Calculated properties

compound, system, theory, remark, "binding energy Eb with respect to a free Br atom (EF at the Si VBM, Eb > 0 if bound) [eV]", "binding energy Eb with respect to a free Br atom (EF at Si mid-gap, Eb > 0 if bound) [eV]", binding energy relative to an isolated Br atom with the Fermi level at the Si conduction band minimum (positive = bound) [eV]
Si dangling bond (backed by two O and one Si) with added Br near the interface of SiO2 on Si(001) (model 2), 0.9 angstroms inside the SiO₂ (amorphous) from interface 1, hybrid DFT (HSE06), "one site in one model; the defect moves or rebonds away from this site; the site was built around H, so may be tight; a lower structure may be missing; its depth differs with its charge; not checked against measurements", 1.80, 2.37, 2.93